Simulation summary

crystal	symmetry	system	method	remark	average Fermi velocity [×10⁵ m/s]
Lu5Tl3	P63/mcm	r2SCAN structure	HSE	-	2.68
SrIn3	P63/mmc	after r2SCAN structural relaxation	GGA-PBEsol	-	7.04
Nb5Sb4	I4/m	after r2SCAN structural relaxation	HSE	-	4.34
rutile NbO2	-	after r2SCAN structural relaxation	r²SCAN	the lattice has imaginary phonons at 295 K in one or more functionals	4.91
LiGe	I41/a	after r2SCAN structural relaxation	LAK	its Fermi surface is small, so slight doping could change this greatly	3.56
LaPdAs	P63/mmc	after r2SCAN structural relaxation	HSE	its Fermi surface is small, so slight doping could change this greatly	4.32
NiAs-type ScTe	-	after r2SCAN structural relaxation	r²SCAN	without dispersion, so weakly bound layers or chains may lie too far apart	3.97
SrPd2Ge2	I4/mmm	after r2SCAN structural relaxation	GGA-PBEsol	-	6.48
PtPb2	I4/mcm	after r2SCAN structural relaxation	r2SCAN + SOC	-	6.38
ScIr3Si7	R-3c	after r2SCAN structural relaxation	LAK	its Fermi surface is small, so slight doping could change this greatly	3.11
YPt2Si2	I4/mmm	after r2SCAN structural relaxation	HSE	-	7.00
Ir4Si5	P21/m	r2SCAN cell and atomic positions, with c > a > b	HSE	-	8.85
ReAl12	Im-3	r2SCAN structure	GGA-PBEsol	-	7.18
Chevrel-phase TlMo6S8	-	after r2SCAN structural relaxation	HSE	-	1.69
Pd5HgAs	P4/mmm	after r2SCAN structural relaxation	GGA-PBEsol	-	6.69
ScRh3Si7	R-3c	r2SCAN structure	GGA-PBEsol	-	3.84
TlCu2S2	I4/mmm	after r2SCAN structural relaxation	HSE	-	4.85
LaRu2Al2B	P4/mmm	after r2SCAN structural relaxation	HSE	-	5.56
LiBi	P4/mmm	r2SCAN structure	r2SCAN + SOC	-	12.5
CaNiGeH	P4/nmm	r2SCAN structure	r²SCAN	-	5.90
Sc5Pt9Si7	P-6	after r2SCAN structural relaxation	r2SCAN + SOC	-	2.64
fluorite-type LuH2	-	after r2SCAN structural relaxation	r²SCAN	-	7.88
Ca3Rh8B6	Fmmm	r2SCAN-optimized geometry with lattice parameters a < b < c	r²SCAN	-	4.90
YMoC2	Pnma	r2SCAN structure, axes b < a < c	HSE	-	5.30